PET-MAD-S 1.6 (machine-learned potential) predicts that In2Ga3AuSb6 (P3m1) has a C44 of 15.34 GPa, a νH of 0.327, a speed of sound (longitudinal, polycrystalline) of 3.456 km/s, a vt (polycrystal) of 1.752 km/s and a Debye temperature from elastic constants of 186.4 K.
PET-OMat-S (machine-learned potential) predicts that CuAl (P4/mmm) (remark: doubtful: it relaxed to a cell whose proportions differ from the given one's by over 8%) has a C44 of 37.80 GPa, a νH of 0.346, a speed of sound (longitudinal, polycrystalline) of 5.372 km/s, a vt (polycrystal) of 2.610 km/s and a Debye temperature from elastic constants of 368.1 K.
GFN1-xTB (tight binding) predicts that Ga3PAs2 (I-4m2) has a C44 of 39.55 GPa, a νH of 0.276, a HV (empirical estimate) of 4.813 GPa, a speed of sound (longitudinal, polycrystalline) of 4.731 km/s, a vt (polycrystal) of 2.633 km/s and a Debye temperature from elastic constants of 304.9 K.
PET-OMat-S (machine-learned potential) predicts that NaCuS (P4/nmm) (with the lattice vectors of NaCuSe) has a C44 of 21.17 GPa, a νH of 0.221, a speed of sound (longitudinal, polycrystalline) of 3.231 km/s, a vt (polycrystal) of 1.933 km/s and a Debye temperature from elastic constants of 238.0 K.
PET-OMat-S (machine-learned potential) gives Ir5B4 (P63/mmc) a C44 of 171.0 GPa.
PET-OMAD-S (machine-learned potential) gives BaPb3S2Se2 (R-3m) a C44 of 40.30 GPa.
PET-OMat-S (machine-learned potential) gives LaNbC2 (R-3m) a C44 of 116.2 GPa, a νH of 0.244, a speed of sound (longitudinal, polycrystalline) of 6.569 km/s, a vt (polycrystal) of 3.823 km/s and a Debye temperature from elastic constants of 514.2 K.
LDA gives α-W a C44 of 152.2 GPa. When it is measured, the C44 is 160 GPa (bcc).